barium trimolybdate (BaMo3O10) (P2_1/c), point defect Nb_Mo, site 4e at 0.33 0.65 0.63, in the growth that favours it most
functional: r2SCAN with HSE06 band edges
remark: further charges may be stable
energy of formation for net charge -1 with the electron chemical potential at the VBM: 3.27 eV

barium metatantalate (BaTa2O6) (P-31m), point defect Mo_Ta, in the growth that favours it most
functional: r2SCAN with HSE06 band edges
remark: further charges may be stable
energy of formation for net charge 0 with the electron chemical potential at the VBM: 0.88 eV

lead tetraborate (PbB4O7) (Pmn2_1), point defect Ge_B, site 4b at 0.12 0.67 0.49, in the growth that favours it most
functional: r2SCAN with HSE06 band edges
remark: further charges may be stable
energy of formation for net charge +1 with the electron chemical potential at the VBM: -1.09 eV

BaAgSF (P4/nmm), point defect Ba_Ag, in the growth that favours it most
functional: r2SCAN with HSE06 band edges
remark: further charges may be stable
energy of formation for net charge +1 with the electron chemical potential at the VBM: 1.04 eV

Ba3ZnNb2O9 (P-3m1), Ti on Nb's site, in the growth that favours it most
functional: r2SCAN with HSE06 band edges
energy of formation for net charge -1 with the electron chemical potential at the VBM: 2.10 eV

barium calcium carbonate (BaCa(CO3)2) (P321), point defect Cl_O, site 6g at 0.18 0.65 0.18, in the growth that favours it most
functional: r2SCAN with HSE06 band edges
energy of formation for net charge +1 with the electron chemical potential at the VBM: -0.12 eV

Mg2GeO4 (Pnma), Al on Ge's site, in the growth that favours it most
functional: r2SCAN with HSE06 band edges
remark: further charges may be stable
energy of formation for net charge 0 with the electron chemical potential at the VBM: 1.98 eV
energy of formation for net charge -1 with the electron chemical potential at the VBM: 4.01 eV

lithium orthogermanate (Li4GeO4) (Cmcm), point defect Al_Ge, in the growth that favours it most
functional: r2SCAN with HSE06 band edges
remark: further charges may be stable
energy of formation for net charge 0 with the electron chemical potential at the VBM: 0.97 eV
energy of formation for net charge -1 with the electron chemical potential at the VBM: 3.31 eV

RbAlSiO4 (Pna21), Mn on Al's site, in the growth that favours it most
functional: r2SCAN with HSE06 band edges
energy of formation for net charge 0 with the electron chemical potential at the VBM: 0.69 eV

orthorhombic perovskite praseodymium indate, In-on-Pr antisite defect, at the chemical potential limit most favorable to the defect
functional: r2SCAN with HSE06 band edges
remark: further charges may be stable
energy of formation for net charge +1 with the electron chemical potential at the VBM: 0.44 eV
energy of formation for net charge 0 with the electron chemical potential at the VBM: 0.86 eV

BaAgScSe3 (P2_1/m), point defect Gd_Ag, in the growth that favours it most
functional: r2SCAN+rVV10 with HSE06 band edges
remark: further charges may be stable
energy of formation for net charge +2 with the electron chemical potential at the VBM: 1.85 eV

anatase titanium dioxide, point defect Ta_Ti, in the growth that favours it most
functional: r2SCAN with HSE06 band edges
remark: further charges may be stable
energy of formation for net charge 0 with the electron chemical potential at the VBM: 0.15 eV

Ruddlesden–Popper Nd2Ti2O5S2, point defect H_i, in the growth that favours it most
functional: r2SCAN with HSE06 band edges
energy of formation for net charge +1 with the electron chemical potential at the VBM: -0.19 eV

Ruddlesden–Popper Ba3Zr2O7, point defect Cl_O, site 4e at 0 0 0.31, in the growth that favours it most
functional: r2SCAN with HSE06 band edges
remark: further charges may be stable
energy of formation for net charge 0 with the electron chemical potential at the VBM: 2.00 eV

CsSbF6 (R-3), Si on Sb's site, in the growth that favours it most
functional: r2SCAN with HSE06 band edges
energy of formation for net charge 0 with the electron chemical potential at the VBM: 0.08 eV
energy of formation for net charge -1 with the electron chemical potential at the VBM: 4.73 eV

tetragonal scheelite bismuth vanadate, point defect Cr_V, in the growth that favours it most
functional: r2SCAN with HSE06 band edges
energy of formation for net charge +1 with the electron chemical potential at the VBM: -1.50 eV
energy of formation for net charge 0 with the electron chemical potential at the VBM: 0.46 eV
energy of formation for net charge -1 with the electron chemical potential at the VBM: 2.44 eV

orthorhombic arsenic pentoxide, point defect Mn_As, site 4a at 0.12 0.03 0.28, in equilibrium with the phases into which the crystal would decompose
functional: r2SCAN with HSE06 band edges
energy of formation for net charge +2 with the electron chemical potential at the VBM: 0.23 eV
energy of formation for net charge +1 with the electron chemical potential at the VBM: 0.84 eV

lithiowodginite (LiTa3O8), point defect W_Ta, site 8f at 0.24 0.09 0.75, in the growth that favours it most
functional: r2SCAN with HSE06 band edges
energy of formation for net charge +1 with the electron chemical potential at the VBM: -3.42 eV
energy of formation for net charge 0 with the electron chemical potential at the VBM: 0.75 eV
energy of formation for net charge -1 with the electron chemical potential at the VBM: 5.13 eV
energy of formation for net charge -2 with the electron chemical potential at the VBM: 9.66 eV
energy of formation for net charge -3 with the electron chemical potential at the VBM: 14.45 eV

scheelite-type barium molybdate (I4_1/a), point defect Nb_Mo, in the growth that favours it most
functional: r2SCAN with HSE06 band edges
energy of formation for net charge +2 with the electron chemical potential at the VBM: -0.34 eV
energy of formation for net charge 0 with the electron chemical potential at the VBM: 1.93 eV
energy of formation for net charge -1 with the electron chemical potential at the VBM: 3.73 eV

monoclinic hafnium oxide (P2_1/c), point defect Zr_Hf, in the growth that favours it most
functional: r2SCAN with HSE06 band edges
remark: further charges may be stable
energy of formation for net charge 0 with the electron chemical potential at the VBM: 0.01 eV
energy of formation for net charge -1 with the electron chemical potential at the VBM: 5.41 eV
energy of formation for net charge -2 with the electron chemical potential at the VBM: 11.04 eV

K2UO4 (I4/mmm), Sm on U's site, in the growth that favours it most
functional: r2SCAN with HSE06 band edges
energy of formation for net charge -1 with the electron chemical potential at the VBM: 4.62 eV
energy of formation for net charge -2 with the electron chemical potential at the VBM: 6.27 eV
energy of formation for net charge -3 with the electron chemical potential at the VBM: 9.40 eV

ordered In0.75Al0.25P (P-43m), point defect Mn_In, in the growth that favours it most
functional: r2SCAN with HSE06 band edges
energy of formation for net charge +2 with the electron chemical potential at the VBM: 1.45 eV
energy of formation for net charge +1 with the electron chemical potential at the VBM: 1.15 eV
energy of formation for net charge 0 with the electron chemical potential at the VBM: 1.18 eV

KErO2 (R-3m), point defect K_i, in the growth that favours it most
functional: r2SCAN with HSE06 band edges
remark: further charges may be stable
energy of formation for net charge +1 with the electron chemical potential at the VBM: -0.38 eV

monoclinic aluminum niobate, point defect Tb_Nb, in the growth that favours it most
functional: r2SCAN with HSE06 band edges
remark: further charges may be stable
energy of formation for net charge 0 with the electron chemical potential at the VBM: 4.39 eV
energy of formation for net charge -1 with the electron chemical potential at the VBM: 6.72 eV
energy of formation for net charge -2 with the electron chemical potential at the VBM: 9.38 eV